DFT results

With PET-OMAD-S (machine-learned potential), we obtain for tetragonal Ga4AlP4As (I-4m2, tetragonal) an isotropic shear modulus μ (Hill approximation) of 43.28 GPa, a Young's modulus (Voigt–Reuss–Hill average) of 109.1 GPa, an elastic stiffness coefficient c11 of 142.1 GPa, an elastic stiffness coefficient c12 of 29.20 GPa, an elastic stiffness coefficient c13 of 56.59 GPa and an elastic stiffness coefficient c33 of 115.2 GPa.
With PET-OMat-S (machine-learned potential), we obtain for MgZr5Zn4 (P4/mmm) an isotropic shear modulus μ (Hill approximation) of 29.93 GPa, a Young's modulus (Voigt–Reuss–Hill average) of 80.79 GPa, an elastic stiffness coefficient c11 of 113.3 GPa, an elastic stiffness coefficient c12 of 82.76 GPa, an elastic stiffness coefficient c13 of 84.50 GPa and an elastic stiffness coefficient c33 of 89.48 GPa.
With GGA-PBEsol, we obtain for tetragonal ordered In0.8Ga0.2As (I-4m2, tetragonal) an isotropic shear modulus μ (Hill approximation) of 28.43 GPa, a Young's modulus (Voigt–Reuss–Hill average) of 73.25 GPa, an elastic stiffness coefficient c11 of 100.9 GPa, an elastic stiffness coefficient c12 of 26.56 GPa, an elastic stiffness coefficient c13 of 45.15 GPa and an elastic stiffness coefficient c33 of 83.17 GPa.
Calculations on tetragonal Sr4Zn8SnGeSi6 (I-42m, tetragonal) with PET-OMAD-S (machine-learned potential) yield an isotropic shear modulus μ (Hill approximation) of 33.35 GPa, a Young's modulus (Voigt–Reuss–Hill average) of 85.71 GPa, a maximum zone-centre phonon frequency ω_max of the modelled cell of 354.2 1/cm, an energy relative to the composition-weighted average of Sr2Zn4GeSi3 and Sr2Zn4SnSi3 in their P-4m2 forms of 0.957 meV atom⁻¹, a VRH Poisson's ratio of 0.285 and a longitudinal acoustic velocity (polycrystalline average) of 4.574 km/s.
With GGA-PBEsol, we obtain for monoclinic ordered Cd0.6Zn0.4Se (Cm, monoclinic) an isotropic shear modulus μ (Hill approximation) of 19.56 GPa, a Young's modulus (Voigt–Reuss–Hill average) of 52.62 GPa, a VRH Poisson's ratio of 0.345, a longitudinal acoustic velocity (polycrystalline average) of 3.845 km/s, a v_t (polycrystal) of 1.871 km/s and a Debye temperature from elastic wave velocities of 212.3 K.
Calculations on Au5Ni4 (I4/mmm) with SevenNet-0 (machine-learned potential) (remark: doubtful: it relaxed to a cell whose proportions differ from the given one's by over 8%) yield an isotropic shear modulus μ (Hill approximation) of 22.77 GPa, a Young's modulus (Voigt–Reuss–Hill average) of 65.08 GPa, an elastic stiffness coefficient c11 of 183.9 GPa, an elastic stiffness coefficient c12 of 149.6 GPa, an elastic stiffness coefficient c13 of 142.9 GPa and an elastic stiffness coefficient c33 of 156.1 GPa.
Calculations on orthorhombic Ir3WO8 (Immm, orthorhombic) with PET-OMat-S (machine-learned potential) yield an isotropic shear modulus μ (Hill approximation) of 94.23 GPa, a Young's modulus (Voigt–Reuss–Hill average) of 251.6 GPa, a maximum zone-centre phonon frequency ω_max of the modelled cell of 816.8 1/cm, a VRH Poisson's ratio of 0.335, a longitudinal acoustic velocity (polycrystalline average) of 5.895 km/s and a v_t (polycrystal) of 2.936 km/s.
With PET-OMat-S (machine-learned potential), we obtain for tetragonal Nb5Cr4Fe (P4/mmm, tetragonal) an isotropic shear modulus μ (Hill approximation) of 49.82 GPa, a Young's modulus (Voigt–Reuss–Hill average) of 137.6 GPa, an elastic stiffness coefficient c11 of 310.6 GPa, an elastic stiffness coefficient c12 of 133.8 GPa, an elastic stiffness coefficient c13 of 129.4 GPa and an elastic stiffness coefficient c33 of 322.4 GPa.
Calculations on monoclinic ordered Nb2Se1.5S1.5 (Pm, monoclinic) with PET-OMat-S (machine-learned potential) yield an isotropic shear modulus μ (Hill approximation) of 36.44 GPa, a Young's modulus (Voigt–Reuss–Hill average) of 93.57 GPa, a VRH Poisson's ratio of 0.284, a longitudinal acoustic velocity (polycrystalline average) of 4.505 km/s, a v_t (polycrystal) of 2.475 km/s and a Debye temperature from elastic wave velocities of 304.3 K.
With PET-OMAD-S (machine-learned potential), we obtain for orthorhombic LaBiTe (Pnma, orthorhombic) an isotropic shear modulus μ (Hill approximation) of 24.99 GPa, a Young's modulus (Voigt–Reuss–Hill average) of 64.70 GPa, a VRH Poisson's ratio of 0.295, a longitudinal acoustic velocity (polycrystalline average) of 3.228 km/s, a v_t (polycrystal) of 1.742 km/s and a Debye temperature from elastic wave velocities of 182.4 K.
With PET-MAD-S 1.6 (machine-learned potential), we obtain for monoclinic Ga4Al4AsSb7 (Cm, monoclinic) an isotropic shear modulus μ (Hill approximation) of 29.24 GPa, a Young's modulus (Voigt–Reuss–Hill average) of 73.82 GPa, a VRH Poisson's ratio of 0.262 and an estimated Vickers hardness (empirical correlation) of 4.416 GPa.
With SevenNet-0 (machine-learned potential), we obtain for hexagonal Hf3PtAl3Ge2 (P-62m, hexagonal) an isotropic shear modulus μ (Hill approximation) of 23.60 GPa, a Young's modulus (Voigt–Reuss–Hill average) of 66.17 GPa, an elastic stiffness coefficient c11 of 138.0 GPa, an elastic stiffness coefficient c12 of 96.19 GPa, an elastic stiffness coefficient c13 of 98.65 GPa and an elastic stiffness coefficient c33 of 152.2 GPa.